When AsBaFeO (space group P4/nmm, #129) is calculated with r²SCAN, the n(As 4p) per atom summed over filled states is 4.1, the centroid of the occupied As 4p PDOS (EF = 0) is -2.99 eV, the n(O 2p) per atom summed over filled states is 5.3 and the centroid of the occupied O 2p PDOS (EF = 0) is -1.17 eV.

We ran r²SCAN+rVV10 on C21H36O8 (space group P1, #1) and found that its n(C 2p) per atom summed over filled states is 2.8, its normalized first moment of the occupied C 2p projected density of states about the VBM is -4.24 eV, its n(H 1s) per atom summed over filled states is 0.7, its normalized first moment of the occupied H 1s projected density of states about the VBM is -4.60 eV, its n(O 2p) per atom summed over filled states is 4.6 and its normalized first moment of the occupied O 2p projected density of states about the VBM is -3.44 eV.

We ran r²SCAN on O12P3RbTh2 (space group C2/c, #15) and found that its n(Rb 4p) per atom summed over filled states is 6.0, its normalized first moment of the occupied Rb 4p projected density of states about the VBM is -7.98 eV, its n(Th 6d) per atom summed over filled states is 1.3, its normalized first moment of the occupied Th 6d projected density of states about the VBM is -3.74 eV, its n(Th 5f) per atom summed over filled states is 0.5 and its normalized first moment of the occupied Th 5f projected density of states about the VBM is -2.41 eV.

We ran r²SCAN on Ga11LaPd (space group C2/m, #12) and found that its n(La 5d) per atom summed over filled states is 2.1, its centroid of the occupied La 5d PDOS (EF = 0) is -2.69 eV, its n(La 4f) per atom summed over filled states is 0.2, its centroid of the occupied La 4f PDOS (EF = 0) is -1.16 eV, its n(Pd 4d) per atom summed over filled states is 9.2 and its centroid of the occupied Pd 4d PDOS (EF = 0) is -4.01 eV.